| Crystal | Space group | Theory | Result |
|---|---|---|---|
| Li$_{2}$MgHgI$_{6}$ | R3 | r2SCAN+rVV10 | number of electrons in occupied 5d states per Hg atom 10; occupied Hg 5d band center relative to the valence band maximum -6.44 eV; number of electrons in occupied 5p states per I atom 5.6; occupied I 5p band center relative to the valence band maximum -1.53 eV |
| Ca$_{4}$IrAg | C2/c | r²SCAN | number of electrons in occupied 5d states per Ir atom 8.8; E$_{F}$-referenced center of mass of the occupied Ir 5d partial DOS -2.09 eV; number of electrons in occupied 4d states per Ag atom 9.9; E$_{F}$-referenced center of mass of the occupied Ag 4d partial DOS -5.04 eV |
| La$_{9}$Ni$_{5}$O$_{19}$ | Fmm2 | r2SCAN+U | number of electrons in occupied 5d states per La atom 1.2; occupied La 5d band center relative to the valence band maximum -3.12 eV; number of electrons in occupied 4f states per La atom 0.2; occupied La 4f band center relative to the valence band maximum -2.27 eV; number of electrons in occupied 3d states per Ni atom 8.2; occupied Ni 3d band center relative to the valence band maximum -3.17 eV |
| Ba$_{3}$In$_{2}$(PO$_{4}$)$_{4}$ | P2$_{1}$/c | r²SCAN | number of electrons in occupied 3p states per P atom 1.1; occupied P 3p band center relative to the valence band maximum -4.63 eV; number of electrons in occupied 2p states per O atom 5.1; occupied O 2p band center relative to the valence band maximum -2.40 eV |
| HfRh$_{6}$Ge$_{4}$ | P$\bar{6}$m2 | r²SCAN | number of electrons in occupied 5d states per Hf atom 2.7; E$_{F}$-referenced center of mass of the occupied Hf 5d partial DOS -2.92 eV; number of electrons in occupied 4d states per Rh atom 8.4; E$_{F}$-referenced center of mass of the occupied Rh 4d partial DOS -2.87 eV; number of electrons in occupied 4s states per Ge atom 1.3; E$_{F}$-referenced center of mass of the occupied Ge 4s partial DOS -9.69 eV |
| Ba$_{2}$PdCuZn$_{6}$ | Fm$\bar{3}$m | r²SCAN | number of electrons in occupied 5p states per Ba atom 6.0; E$_{F}$-referenced center of mass of the occupied Ba 5p partial DOS -14.17 eV; number of electrons in occupied 4d states per Pd atom 9.6; E$_{F}$-referenced center of mass of the occupied Pd 4d partial DOS -3.64 eV; number of electrons in occupied 3d states per Cu atom 9.8; E$_{F}$-referenced center of mass of the occupied Cu 3d partial DOS -3.78 eV |
| C$_{14}$H$_{14}$BrNO$_{4}$ | P2$_{1}$ | r2SCAN+rVV10 | number of electrons in occupied 2p states per N atom 1.9; occupied N 2p band center relative to the valence band maximum -8.34 eV; number of electrons in occupied 4p states per Br atom 5.0; occupied Br 4p band center relative to the valence band maximum -2.24 eV |
| LaFe$_{6}$Ga$_{6}$ | Immm | r²SCAN | number of electrons in occupied 5d states per La atom 2.7; E$_{F}$-referenced center of mass of the occupied La 5d partial DOS -2.71 eV; number of electrons in occupied 4f states per La atom 0.2; E$_{F}$-referenced center of mass of the occupied La 4f partial DOS -1.74 eV; number of electrons in occupied 3d states per Fe atom 6.7; E$_{F}$-referenced center of mass of the occupied Fe 3d partial DOS -2.46 eV |
| LaZn$_{2}$Ga$_{2}$ | I4/mmm | r²SCAN | number of electrons in occupied 5d states per La atom 2.4; E$_{F}$-referenced center of mass of the occupied La 5d partial DOS -2.31 eV; number of electrons in occupied 4f states per La atom 0.2; E$_{F}$-referenced center of mass of the occupied La 4f partial DOS -1.58 eV; number of electrons in occupied 3d states per Zn atom 9.9; E$_{F}$-referenced center of mass of the occupied Zn 3d partial DOS -7.50 eV |
| ScZr2Ru4Ga | R-3m | r²SCAN | number of electrons in occupied 3d states per Sc atom 1.8; E$_{F}$-referenced center of mass of the occupied Sc 3d partial DOS -2.09 eV; number of electrons in occupied 4d states per Zr atom 2.9; E$_{F}$-referenced center of mass of the occupied Zr 4d partial DOS -2.54 eV; number of electrons in occupied 4d states per Ru atom 7.5; E$_{F}$-referenced center of mass of the occupied Ru 4d partial DOS -2.08 eV |
| Tl$_{6}$Te$_{3}$S | C2/m | r2SCAN+rVV10 | number of electrons in occupied 6s states per Tl atom 1.7; E$_{F}$-referenced center of mass of the occupied Tl 6s partial DOS -5.41 eV; number of electrons in occupied 6p states per Tl atom 1.2; number of electrons in occupied 5s states per Te atom 1.8; E$_{F}$-referenced center of mass of the occupied Te 5s partial DOS -10.92 eV; number of electrons in occupied 5p states per Te atom 4.2 |
| ZrTiRh$_{2}$Bi$_{2}$ | Pm | r²SCAN | number of electrons in occupied 6s states per Bi atom 1.6; occupied Bi 6s band center relative to the valence band maximum -11.46 eV; number of electrons in occupied 6p states per Bi atom 3.6; occupied Bi 6p band center relative to the valence band maximum -3.26 eV |
| Zr4ZnGa3 | Pmm2 | r²SCAN | number of electrons in occupied 4p states per Ga atom 2.5; E$_{F}$-referenced center of mass of the occupied Ga 4p partial DOS -2.21 eV |
| Ta6VMo | I4/mmm | r²SCAN | number of electrons in occupied 5d states per Ta atom 4.0; E$_{F}$-referenced center of mass of the occupied Ta 5d partial DOS -1.87 eV; number of electrons in occupied 3d states per V atom 3.8; E$_{F}$-referenced center of mass of the occupied V 3d partial DOS -1.49 eV; number of electrons in occupied 4d states per Mo atom 5.4; E$_{F}$-referenced center of mass of the occupied Mo 4d partial DOS -1.99 eV |
| SnN$_{2}$F$_{2}$ | Cm | r2SCAN+rVV10 | number of electrons in occupied 5s states per Sn atom 1.8; occupied Sn 5s band center relative to the valence band maximum -3.23 eV; number of electrons in occupied 5p states per Sn atom 0.8; occupied Sn 5p band center relative to the valence band maximum -3.73 eV; number of electrons in occupied 2p states per N atom 3.0; occupied N 2p band center relative to the valence band maximum -5.88 eV |
| K$_{3}$NpMo$_{2}$O$_{10}$ | P$\bar{1}$ | r2SCAN+U | number of electrons in occupied 4d states per Mo atom 3.4; occupied Mo 4d band center relative to the valence band maximum -4.85 eV; number of electrons in occupied 2p states per O atom 4.7; occupied O 2p band center relative to the valence band maximum -3.13 eV |